GGA-PBEsol run on Ag2HgGeSe2Te2 (space group P1), P1 order with 67% unlike pairs finished: energy relative to the C2 ordering = -1.345 meV atom⁻¹
LDA run on NiCoFeV (space group Pmmm, orthorhombic), constrained to the VFeCoAg lattice (remark: doubtful) finished: net spin moment = 0.46 μ_B/atom